First-principles data

PBEsol ΔSCF on r²SCAN+rVV10 geometries run on bare Mo(110) surface, surface Mo atom (bonded to 10 Mo, and to O of the adsorbate; level with the adsorbate-free surface's top heavy atom; one of 2 alike) beside intact adsorbed AlMe2(OiPr), surface concentration Γ = 0.89 nm⁻² (remark: its lab check passed, but had no case like this; at best metastable, as a reacted form is lower) finished: BE(Mo 3d5/2) relative to the Fermi edge with single-line experimental calibration = 227.82 eV, Mo 3d5/2 chemical shift referenced to the substrate's own Mo 3d5/2 line = -0.08 eV